Calculated properties

compound & space group & system & method & result \\
\hline
Zr5C3N2 & C2/m & Ti(Zr) defect (site 3 of 3), sublattice concentration 1/15 & r²SCAN & DOS within ~0.4 eV of E_F 0.230 states/eV per atom \\
Sr3Cu2Ge3 & Cmcm & - & GGA-PBEsol & DOS within ~0.4 eV of E_F 0.505 states/eV per atom; shear modulus (VRH average) 25.68 GPa; E_VRH 65.42 GPa; Hill-averaged Poisson ratio 0.274; longitudinal acoustic velocity (polycrystalline average) 3.943 km s⁻¹; v_t (polycrystal) 2.201 km s⁻¹ \\
Zr2AgIn & I4/mmm & neutral Zr(In) defect, supercell of 32 atoms & r2SCAN+SOC & DOS within ~0.4 eV of E_F 0.971 states/eV per atom \\
Zr3TaCr8 & Cm & Mo(Zr) defect (next to 12 Cr, 3 Ta and 1 Zr), sublattice concentration 1/9 & GGA-PBEsol & DOS within ~0.4 eV of E_F 0.817 states/eV per atom \\
Pt2Sn & I4/mmm & Pd(Pt) defect, sublattice concentration 1/16 & HSE & DOS within ~0.4 eV of E_F 0.292 states/eV per atom \\
Co2Pd3Ni3 & Cm & Cu substituting for Pd (next to 4 Co, 5 Ni and 3 Pd), 1 in 9 & GGA-PBEsol & DOS within ~0.4 eV of E_F 1.247 states/eV per atom; spin polarization near E_F -62.42 %; total spin moment m_s of the cell 18.88 μB; maximum atom-resolved spin moment 1.854 μB \\
LaPt4Ag & F-43m & Pd(Pt) defect, sublattice concentration 1/16 & MS0 & DOS within ~0.4 eV of E_F 0.588 states/eV per atom \\
Pd2AuAgSn4 & P2/m & neutral Au(Pd) defect (next to 2 Au and 6 Sn), supercell of 32 atoms & r2SCAN+SOC & DOS within ~0.4 eV of E_F 0.337 states/eV per atom \\
BaAg2Ge2 & I4/mmm & - & optB88-vdW & DOS within ~0.4 eV of E_F 0.382 states/eV per atom \\
CuAl2Se4 & P-42m & P substituting for Se, 1 in 16 & GGA-PBEsol & DOS within ~0.4 eV of E_F 0.418 states/eV per atom \\
SrRhGeSi2 & I4mm & - & HSE & DOS within ~0.4 eV of E_F 0.325 states/eV per atom \\
Ta5WAu2 & P-4m2 & - & r²SCAN & DOS within ~0.4 eV of E_F 1.061 states/eV per atom; ΔE_mix vs. Pm-3n W3Au and Pm-3n Ta3Au -1.031 meV atom⁻¹ \\